DFT results

With DFT-PBEsol, we obtain for Zn<sub>5</sub>Pd<sub>5</sub>EuK (space group Cmm2) (at the lattice parameters of KEuPd<sub>5</sub>Cu<sub>5</sub>) a ⟨d<sub>NN</sub>⟩ of 2.607 angstrom and a mean first-shell distance at the Zn site of 2.551 angstrom.
With DFT-PBEsol, we obtain for ScLaO<sub>3</sub> (space group P3m1) (at the lattice parameters of LaLuO<sub>3</sub>) a ⟨d<sub>NN</sub>⟩ of 2.190 angstrom and an avg. NN distance at the Sc site (4 neighbors) of 2.114 angstrom.
Calculations on ScInN2 (space group Pmn21) (+2.4% uniaxial strain along [001], other dimensions held) with DFT-r2SCAN yield a ⟨d<sub>NN</sub>⟩ of 2.129 angstrom, a shortest N nearest-neighbour distance of 2.110 angstrom and a maximum distance from N to its first-shell neighbors of 2.196 angstrom.
With DFT-PBEsol, we obtain for Ga4PAs3 (space group Amm2) (on the lattice of In4PAs3) a ⟨d<sub>NN</sub>⟩ of 2.585 angstrom and an avg. NN distance at the Ga site (4 neighbors) of 2.614 angstrom.
Calculations on Mn<sub>2</sub>Zr (space group P6<sub>3</sub>/mmc) (at the lattice parameters of TiMn<sub>2</sub>) with DFT-PBEsol yield a ⟨d<sub>NN</sub>⟩ of 2.454 angstrom and an avg. NN distance at the Zr site (16 neighbors) of 2.779 angstrom.
With DFT-PBEsol, we obtain for Co<sub>3</sub>Hf<sub>3</sub>GeSi<sub>2</sub> (space group P-6) (under +6.75% shear between [11-20] and [0001]) a ⟨d<sub>NN</sub>⟩ of 2.457 angstrom, a shortest Co nearest-neighbour distance of 2.355 angstrom and a maximum distance from Co to its first-shell neighbors of 3.159 angstrom.
Calculations on HfGeSi2O8 (space group I-4m2) (on the lattice of HfSnSi2O8) with DFT-PBE yield a ⟨d<sub>NN</sub>⟩ of 1.743 angstrom and an avg. NN distance at the Ge site (8 neighbors) of 2.180 angstrom.
Calculations on YKO<sub>2</sub> (space group R-3m) (at the lattice parameters of KBiO<sub>2</sub>) with DFT-PBE yield a ⟨d<sub>NN</sub>⟩ of 2.513 angstrom and an avg. NN distance at the Y site (6 neighbors) of 2.376 angstrom.
With DFT-PBE, we obtain for Al<sub>2</sub>Ga<sub>2</sub>InSb<sub>5</sub> (space group R3m) ((0001) plane strained biaxially by +2%, remaining dimensions unchanged) a ⟨d<sub>NN</sub>⟩ of 2.731 angstrom, a shortest Al nearest-neighbour distance of 2.705 angstrom and a maximum distance from Al to its first-shell neighbors of 2.761 angstrom.
Calculations on AgCuNiSn (space group Pmm2) (+3% uniaxial strain along [001], other dimensions held) with DFT-PBE yield a ⟨d<sub>NN</sub>⟩ of 2.700 angstrom, a shortest Cu nearest-neighbour distance of 2.707 angstrom and a maximum distance from Cu to its first-shell neighbors of 3.128 angstrom.
With DFT-PBE, we obtain for AuCuFe2P2 (space group P-4m2) (on the lattice of AuCuFe2As2) a ⟨d<sub>NN</sub>⟩ of 2.371 angstrom and an avg. NN distance at the P site (5 neighbors) of 2.513 angstrom.
Calculations on GaCu<sub>2</sub>BS<sub>4</sub> (space group I-4) (at the lattice parameters of Cu<sub>2</sub>GaBSe<sub>4</sub>) with DFT-PBEsol yield a ⟨d<sub>NN</sub>⟩ of 2.171 angstrom and a mean first-shell distance at the S site of 2.023 angstrom.
Calculations on w-AlN ((0001) plane strained biaxially by +1.5%, remaining dimensions unchanged) with DFT-PBEsol yield a ⟨d<sub>NN</sub>⟩ of 1.914 angstrom, a shortest N nearest-neighbour distance of 1.914 angstrom and a maximum distance from N to its first-shell neighbors of 1.917 angstrom.
With DFT-PBE, we obtain for GaAlCu<sub>2</sub>Co<sub>2</sub>As<sub>2</sub> (space group Pm) ((100) plane strained biaxially by +2.4%, remaining dimensions unchanged) a ⟨d<sub>NN</sub>⟩ of 2.383 angstrom, a shortest Ga nearest-neighbour distance of 2.412 angstrom and a maximum distance from Ga to its first-shell neighbors of 2.960 angstrom.
With DFT-PBE, we obtain for TiNb<sub>2</sub>N<sub>3</sub> (space group P2/m) (at the lattice parameters of Hf<sub>2</sub>TiN<sub>3</sub>) a ⟨d<sub>NN</sub>⟩ of 2.214 angstrom and an avg. NN distance at the Nb site (6 neighbors) of 2.242 angstrom.
With DFT-PBEsol, we obtain for ZnHgS2 (space group P-4m2) (on the lattice of CdHgS2) a ⟨d<sub>NN</sub>⟩ of 2.494 angstrom and an avg. NN distance at the Zn site (4 neighbors) of 2.447 angstrom.
Calculations on Al7P2As5 (space group R3m) (+1% biaxial strain in the (0001) plane, other dimensions held) with DFT-PBE yield a ⟨d<sub>NN</sub>⟩ of 2.453 angstrom, a shortest P nearest-neighbour distance of 2.395 angstrom and a maximum distance from P to its first-shell neighbors of 2.450 angstrom.
With DFT-r2SCAN, we obtain for a two-dimensional crystal of Ga<sub>3</sub>Se<sub>2</sub>S a ⟨d<sub>NN</sub>⟩ of 2.407 angstrom, a thickness between the outermost atoms of 4.827 angstrom, a length of lattice vector a of 3.709 angstrom, a b-axis length of 19.26 angstrom and an avg. NN distance at the Ga site (4 neighbors) of 2.425 angstrom.
With DFT-PBEsol, we obtain for a two-dimensional crystal of SnHfS<sub>2</sub>Te<sub>2</sub> (uniaxial strain of +3% in the sheet plane, transverse to the shortest primitive vector, no Poisson relaxation) a ⟨d<sub>NN</sub>⟩ of 2.646 angstrom, a thickness between the outermost atoms of 3.224 angstrom, a shortest Te nearest-neighbour distance of 2.911 angstrom and a maximum distance from Te to its first-shell neighbors of 2.978 angstrom.
With DFT-PBE, we obtain for AgAlSSe (space group Cc) (+1.5% biaxial strain in the (010) plane, other dimensions held) a ⟨d<sub>NN</sub>⟩ of 2.406 angstrom, a shortest Ag nearest-neighbour distance of 2.587 angstrom and a maximum distance from Ag to its first-shell neighbors of 2.717 angstrom.
Calculations on Mg4ZnO5 (space group I4/m) (+2% biaxial strain in the (001) plane, other dimensions held) with DFT-PBEsol yield a ⟨d<sub>NN</sub>⟩ of 2.110 angstrom, a shortest Zn nearest-neighbour distance of 2.110 angstrom and a maximum distance from Zn to its first-shell neighbors of 2.186 angstrom.
With DFT-PBEsol, we obtain for a two-dimensional crystal of GeSc<sub>2</sub>Te<sub>4</sub> a ⟨d<sub>NN</sub>⟩ of 2.828 angstrom, a thickness between the outermost atoms of 10.69 angstrom, a length of lattice vector a of 4.030 angstrom and an avg. NN distance at the Sc site (6 neighbors) of 2.902 angstrom.
With DFT (LDA), we obtain for ZnMgO<sub>2</sub> (space group P3m1) ((0001) plane strained biaxially by +3%, remaining dimensions unchanged) a ⟨d<sub>NN</sub>⟩ of 1.993 angstrom, a shortest O nearest-neighbour distance of 1.986 angstrom and a maximum distance from O to its first-shell neighbors of 2.007 angstrom.
Calculations on Cd<sub>5</sub>Se<sub>3</sub>Te<sub>2</sub> (space group Imm2) (under +2.25% shear between [100] and [001]) with DFT-PBE yield a ⟨d<sub>NN</sub>⟩ of 2.718 angstrom, a shortest Se nearest-neighbour distance of 2.682 angstrom and a maximum distance from Se to its first-shell neighbors of 2.721 angstrom.